tetragonal HgMgGe2P4 in I-4
functional: PBEsol+D3
remark: doubtful
conduction-band effective mass: 0.12 m₀

monoclinic SnBi2GeSb2Te8 in Pm
functional: r²SCAN+rVV10
conduction-band effective mass: 0.11 m₀

1T-Gd2CCl2
functional: HISS
conduction-band effective mass: 0.40 m₀

anti-Ruddlesden–Popper Ca4As2O in I4/mmm, +1.5% biaxial strain in the (100) plane, other dimensions held
functional: vdW-DF-cx
conduction-band effective mass: 0.27 m₀

trigonal strontium metaniobate (SrNb2O6) in P-31m, biaxially strained by -1.6% in the (0001) plane
functional: vdW-DF2
conduction-band effective mass: 1.45 m₀

triclinic InCdLiTe2Se in P1, P1 chemical order, 56% hetero-pairs
functional: GGA-PBEsol
conduction-band effective mass: 0.12 m₀

rhombohedral C3H12AlN in R3m
functional: r²SCAN+D3(BJ)
conduction-band effective mass: 1.66 m₀

triclinic Ga4Ag4S6TeSe in P1
functional: r²SCAN
conduction-band effective mass: 0.16 m₀

monoclinic PtZrS4 in P2/m, +1% [001] uniaxial strain, lateral dimensions fixed
functional: rSCAN
conduction-band effective mass: 0.45 m₀

Rb4CdAs2 in R-3m, on the lattice of K4CdAs2
functional: GGA-PBEsol
conduction-band effective mass: 0.24 m₀

monoclinic GaAl3Sr2Se8 in Pm, keeping the Ba2Al3GaSe8 lattice
functional: N12
conduction-band effective mass: 0.23 m₀

Sc2Bi2Sb2S9 in Cm
functional: optB88-vdW
remark: doubtful
conduction-band effective mass: 0.91 m₀

rhombohedral H6VO3F3 in R3m, P = 1.5 GPa
functional: GGA-PBEsol
remark: doubtful: the gap is so narrow that the bands may be inverted
conduction-band effective mass: 7.17 m₀

tetragonal Rb2TeCl4Br2 in I4/mmm
functional: GGA-PBEsol
conduction-band effective mass: 0.48 m₀

tetragonal Hg2Mg3Se5 in I-4m2, biaxially strained by +0.75% in the (001) plane
functional: r²SCAN
conduction-band effective mass: 0.14 m₀

alpha-B2O3 in P3121, -1.5% uniaxial strain along [0001]
functional: GLLB-SC
remark: doubtful: the result may have an error that comes from the set-up or the analysis
conduction-band effective mass: 2.14 m₀

orthorhombic selenium dioxide (SeO2) in P2_12_12_1, P = 3 GPa
functional: rev-vdW-DF2
conduction-band effective mass: 0.73 m₀

Hg3GeO4 in P1, -0.75% biaxial strain in the (100) plane
functional: r²SCAN+D3(BJ)
conduction-band effective mass: 0.57 m₀

cubic Al2Si2O7 in Fd-3m, keeping the Sc2Si2O7 lattice
functional: r²SCAN
conduction-band effective mass: 0.35 m₀

tetragonal lithium phosphate (Li3PO4) in I-42m
functional: r²SCAN
conduction-band effective mass: 0.62 m₀

Bi2O3 in P-421c, +1% biaxial strain in the (001) plane, other dimensions held
functional: GGA-PBEsol
conduction-band effective mass: 0.31 m₀

triclinic nitrogen (N) in P-1
functional: r²SCAN+D3(BJ)
conduction-band effective mass: 1.35 m₀

CaBNO5 in P3121
functional: mTASK
conduction-band effective mass: 1.61 m₀

triclinic C6H4F4Cl2N2 in P-1
functional: r²SCAN+D3(BJ)
remark: doubtful
conduction-band effective mass: 4.92 m₀